{"formula": "cesium rubidium lanthanum oxide (CsRbLa2O4)", "sg": "P-6m2, hexagonal", "case": "(11-20) surface, film thickness 7.4 Å", "xc": "DFT (LDA)", "valence band maximum below the vacuum level [eV]": 2.91}
{"formula": "strontium indium oxide (Sr2In2O5)", "case": "slab cut parallel to the (100) plane, film thickness ~14 Å, plane indexed on the ordered lattice, Ca replacing the outermost Sr atoms", "xc": "DFT-HSE06", "valence band maximum below the vacuum level [eV]": 5.16}
{"formula": "In2Al2PSb3", "sg": "Cm", "case": "(010) surface, 6.6 Å film", "xc": "DFT-HSE06", "valence band maximum below the vacuum level [eV]": 5.32}
{"formula": "lanthanum platinum selenide (La6PtSe5)", "sg": "C2/m, monoclinic", "case": "(010) surface, film thickness 6.4 Å", "xc": "DFT-HSE06", "remark": "doubtful: this k-mesh is coarse for a metal", "valence band maximum below the vacuum level [eV]": 2.82}
{"formula": "Bi2In2Sb2Te9", "sg": "Cm", "case": "sheet, 1 layer", "xc": "MS1", "valence band maximum below the vacuum level [eV]": 5.08}
{"formula": "ordered LiBr0.5I0.5(010)", "sg": "Cm, monoclinic", "case": "film thickness 10.8 Å", "xc": "r2SCAN+D3(BJ)-ATM", "valence band maximum below the vacuum level [eV]": 6.87}
{"formula": "HfTeSe4", "case": "isolated sheet", "xc": "DFT-r2SCAN", "valence band maximum below the vacuum level [eV]": 5.82}
{"formula": "ordered SnS0.5Se1.5", "sg": "Cm, monoclinic", "case": "isolated sheet, 1 monolayer", "xc": "rVV10", "remark": "doubtful", "valence band maximum below the vacuum level [eV]": 6.14}
{"formula": "ordered Ge0.5Si0.5O2(001)", "sg": "P21/c, monoclinic", "case": "film thickness 7.0 Å", "xc": "DFT-r2SCAN", "valence band maximum below the vacuum level [eV]": 7.47}
{"formula": "PtTeCl2", "case": "neutral missing tellurium atom in a sheet, 32-atom simulation cell", "xc": "WC", "valence band maximum below the vacuum level [eV]": 6.46}
{"formula": "rubidium hexafluororuthenate(V)", "sg": "R-3m, rhombohedral", "case": "(11-20) surface, film thickness 3.9 Å", "xc": "DFT-PBEsol", "valence band maximum below the vacuum level [eV]": 7.49}
{"formula": "CdHgZnSe3", "sg": "Cm", "case": "(010) surface, 6.3 Å film", "xc": "DFT-r2SCAN", "valence band maximum below the vacuum level [eV]": 5.76}
{"formula": "thallium hexafluorogermanate(110)", "sg": "Fm-3m, cubic", "case": "film thickness 9.0 Å", "xc": "DFT-r2SCAN", "valence band maximum below the vacuum level [eV]": 8.10}
{"formula": "Cs2WO2F4(010)", "sg": "C2/m, monoclinic", "case": "film thickness 12.3 Å", "xc": "HISS", "valence band maximum below the vacuum level [eV]": 7.54}
{"formula": "rubidium calcium trichloride(100)", "sg": "P4/mbm, tetragonal", "case": "film thickness 11.1 Å", "xc": "HSE12", "valence band maximum below the vacuum level [eV]": 8.27}
{"formula": "α-quartz silicon(IV) oxide(0001)", "sg": "P3221, trigonal", "case": "film thickness 9.1 Å", "experimental value": "SiO2 (amorphous): ionisation energy = 9.4 eV", "xc": "DFT-PBEsol", "valence band maximum below the vacuum level [eV]": 8.36}
{"formula": "3R-ScAgO2(11-20)", "case": "film thickness 8.0 Å", "xc": "DFT (LDA)", "valence band maximum below the vacuum level [eV]": 5.21}
{"formula": "lead tin telluride (PbSn2Te3)", "sg": "Immm, orthorhombic", "case": "(010) surface, film thickness 6.3 Å", "xc": "DFT-PBEsol", "valence band maximum below the vacuum level [eV]": 4.07}
{"formula": "Cu2ZnSiS3Te", "sg": "Cm", "case": "(010) surface, 3.8 Å film", "xc": "DFT-HSE06", "valence band maximum below the vacuum level [eV]": 6.05}
{"formula": "indium aluminum antimonide (InAl2Sb3)", "sg": "C2, monoclinic", "case": "(100) surface, film thickness 6.7 Å", "xc": "PBEsol+D3", "valence band maximum below the vacuum level [eV]": 4.74}
{"formula": "magnesium copper arsenide (MgCuAs)", "sg": "P63mc, hexagonal", "case": "(11-20) surface, film thickness 4.1 Å", "xc": "mTASK", "valence band maximum below the vacuum level [eV]": 3.56}
{"formula": "hafnium zirconium titanium selenide (Hf2Zr2TiSe10)", "sg": "Cm, monoclinic", "case": "isolated sheet, 1 monolayer", "xc": "rVV10", "valence band maximum below the vacuum level [eV]": 5.59}
{"formula": "potassium tantalum nitride (KTaN2)", "sg": "I-42d, tetragonal", "case": "(110) surface, film thickness 8.2 Å", "xc": "DFT-HSE06", "valence band maximum below the vacuum level [eV]": 4.01}
{"formula": "calcium zirconium phosphide (CaZrP2)", "sg": "R3m, rhombohedral", "case": "(11-20) surface, film thickness 7.6 Å", "xc": "r2SCAN+SOC", "valence band maximum below the vacuum level [eV]": 3.94}
{"formula": "francium silver gold chloride (Fr2AgAuCl6)", "sg": "I4/mmm, tetragonal", "case": "(100) surface, film thickness 14.5 Å", "xc": "SCAN+rVV10", "valence band maximum below the vacuum level [eV]": 6.49}
{"formula": "cesium tin antimonide (CsSnSb)", "sg": "C2/m, monoclinic", "case": "(010) surface, film thickness 8.9 Å", "xc": "DFT-HSE06", "valence band maximum below the vacuum level [eV]": 3.73}
{"formula": "strontium zincate(10-10)", "sg": "P3121, trigonal", "case": "film thickness 11.4 Å", "xc": "DFT-PBEsol", "valence band maximum below the vacuum level [eV]": 4.45}
{"formula": "yttrium disulfide(001)", "sg": "P21/c, monoclinic", "case": "film thickness 7.7 Å", "xc": "DFT-PBEsol", "valence band maximum below the vacuum level [eV]": 6.23}
{"formula": "indium orthophosphate(100)", "sg": "I-4, tetragonal", "case": "film thickness 7.8 Å", "xc": "BEEF-vdW", "valence band maximum below the vacuum level [eV]": 8.59}
{"formula": "rubidium lithium chromium iodide (Rb2LiCrI6)", "case": "slab cut parallel to the (10-10) plane, film thickness ~14 Å, plane indexed on the ordered lattice, Cl replacing the outermost I atoms", "xc": "SOGGA", "valence band maximum below the vacuum level [eV]": 5.08}
{"formula": "stannite-type Cu2HgSiTe4(100)", "case": "film thickness 12.2 Å", "xc": "DFT-r2SCAN", "valence band maximum below the vacuum level [eV]": 4.86}
{"formula": "NaTaOCl4", "sg": "C2/m, monoclinic", "case": "isolated sheet, 1 monolayer", "xc": "optB88-vdW", "valence band maximum below the vacuum level [eV]": 7.82}